Calculated properties

At the r2SCAN on HSE06 geometries level, a complex of Te at a substitutional site and Ge at a substitutional site in c-silicon (charge +1, spin 1/2, about C3v symmetry, nucleus: Te with 3 Si at 2.63 to 2.64 Å and 1 Ge at 2.73 Å, part of the defect, 2.73 Å from the atom with the most spin) (remark: probably depends on the cell's size; sensitive to the k-mesh; the isotropic part lacks core polarization; in a test radical the isotropic part was over 25% off the all-electron value) shows an isotropic ¹²⁵Te hyperfine coupling a of -3324 MHz and an anisotropic ¹²⁵Te hyperfine constant b (A∥ = a + 2b) of 1.21 MHz.